First-principles data

crystal	space group	case	method	remark	result
Zr2PtGe	P2_1/m, monoclinic	(010) facet, thickness t = 7.8 Å	HISS+SOC	-	density of states within about 0.2 eV of the Fermi level 0.452 states/eV per atom
AuAg8	I4/mmm, tetragonal	(110) facet, thickness t = 18.2 Å	PBEsol	-	density of states within about 0.2 eV of the Fermi level 0.261 states/eV per atom
Ga2NP	Cm, monoclinic	-	r2SCAN	-	volume 15.5 Å³ per atom
SrGaN	P4/nmm, tetragonal	(110) facet, thickness t = 10.7 Å	HSE06	-	calculated band gap 0.00 eV
Ba2AuCu	Amm2	(010) surface, 6.8 Å film	AM05	doubtful	density of states within about 0.2 eV of the Fermi level 0.750 states/eV per atom
MgFeIr2	P4/mmm, tetragonal	-	PBEsol	-	lattice constant a 2.742 Å; lattice constant c 7.337 Å
ReO3 (rhenium trioxide)	P6/mmm, hexagonal	(10-10) facet, thickness t = 12.3 Å	HSE12s+SOC	-	density of states within about 0.2 eV of the Fermi level 0.161 states/eV per atom
NbW2S5Te	Cm, monoclinic	substitutional As impurity at the S site (As_S) (site 2 of 5), with 10% arsenic	HSEsol	-	density of states within about 0.4 eV of the Fermi level 0.333 states/eV per atom
Ti3Zn2O	P4132	(001) surface, 8.4 Å film	HSE06	doubtful: it includes the strain energy of another functional's geometry	surface energy 2.01 J/m²
MgCdCuZn3O6	P3, trigonal	-	PBEsol	-	density of states within about 0.4 eV of the Fermi level 0.390 states/eV per atom; spin polarisation near the Fermi level -67.94 %; largest spin moment on one atom 0.575 μB; energy of mixing from MgCd2Zn3O6 and MgCu2Zn3O6 in the P31m structure 17.09 meV/atom
Ca2Ni3O8	C2/m, monoclinic	(110) facet, thickness t = 10.0 Å	HSEsol	doubtful: it includes the strain energy of another functional's geometry	surface energy 1.27 J/m²
Hf2SnGeO8	Pmmm, orthorhombic	neutral Hf vacancy defect (Vac_Hf) (site 2 of 3), relative to the pure elements, supercell of 24 atoms	MACE-MPA-0 (machine-learned potential)	-	formation energy 16.32 eV